DFT results

[optB88-vdW//rev-vdW-DF2] reaction CF* → C* + F* on Ru(0001) precovered with 3.9 CN per nm², slab cell with a surface area of 1.02 nm² (remark: the same calculation in rev-vdW-DF2 missed its lab check on clean surfaces' barriers): forward barrier E_a,fwd, referenced to the adsorbed reactant = 1.15 eV, reverse activation energy relative to the separately adsorbed products = 1.08 eV, transition-state energy relative to that on the clean surface, both referenced to the gas phase = 0.48 eV